DFT results

Within DFT (r2SCAN), a tetragonal GaGe2(103) slab (I41/amd, #141) is found to have a vacuum work function of 4.2 eV.

an orthorhombic AlCoGa(010) slab (Pnma, #62) (nonmagnetic calculation) was studied in DFT (r2SCAN), where its vacuum work function equals 4.7 eV.

a rhombohedral Ca2Cu6Mg2Zn9(01-12) slab (R-3m, #166) was studied in DFT (r2SCAN), where its vacuum work function equals 3.6 eV.

a tetragonal NaSe2Zr(001) slab (I41/amd, #141) was studied in DFT (r2SCAN), where its vacuum work function equals 3.4 eV.

The (510) surface of Sc4ZrAu5 (C2/m) was studied in DFT (r2SCAN), where its vacuum work function equals 3.7 eV.

Within DFT (r2SCAN), a monoclinic AsLi6Pd5(001) slab (C2/m, #12) is found to have a vacuum work function of 1.9 eV.

a hexagonal DyGaSn(11-20) slab (P63/mmc, #194) was studied in DFT (r2SCAN), where its vacuum work function equals 4.2 eV.

an orthorhombic CuHfZr(111) slab (Fmmm, #69) was studied in DFT (r2SCAN), where its vacuum work function equals 3.6 eV.

The (11-20) surface of Ta4CN3 (P-6m2) was studied in DFT (r2SCAN), where its vacuum work function equals 4.5 eV.

an orthorhombic In3S4(210) slab (Cmmm, #65) was studied in DFT (r2SCAN), where its vacuum work function equals 4.8 eV.

The (10-10) surface of LiB (P63/mmc) was studied in DFT (r2SCAN), where its vacuum work function equals 2.0 eV.

Within DFT (r2SCAN), a tetragonal ordered PtHg0.5Cd0.5(110) slab (I4/mmm, #139) is found to have a vacuum work function of 4.3 eV.

Within DFT (r2SCAN), an orthorhombic Ba3Pd2S(001) slab (Pmmn, #59) is found to have a vacuum work function of 2.1 eV.

Within DFT (r2SCAN), a tetragonal AuCuHf2Zr2(001) slab (P4/mmm, #123) is found to have a vacuum work function of 4.4 eV.

a tetragonal Fe2Rh(213) slab (I4/mmm, #139) was studied in DFT (r2SCAN), where its vacuum work function equals 4.2 eV.

a tetragonal O6Sr2TaTi(100) slab (I4/m, #87) was studied in r²SCAN+D3, where its vacuum work function equals 2.7 eV.